Simulation summary

When the jump of one solute Ru atom into a neighboring Ag vacancy in Ag (Fm-3m) (2.9 Å jump with fractional vector 0, 0.5, 0.5) is calculated with RPBE (remark: not checked against measurements; sensitive to the k-points; not relaxed in its magnetic state), the forward hop barrier is 0.89 eV.